Computed values

Q: What does transition-state theory on rev-vdW-DF2//r2SCAN+rVV10 give for MoCl5 adsorbed on a full inhibitor layer of pivalic acid (bound by tBuCOOH + OH* → C5H9O2* + H2O; 2.8 per nm²) on amorphous SiO2 with 4.1 OH per nm² (1.45 nm² cell) (remark: not checked against measurements; one patch of a glass that a learned potential made; the slab has a lower form; with estimated vibrations)?
A: The Arrhenius activation energy of molecular desorption (400 °C) is 0.70 eV, the log10 of the rate constant of molecular desorption in s⁻¹ (250 °C) is 10.8 and the log10 of the rate constant of molecular desorption in s⁻¹ (400 °C) is 12.3.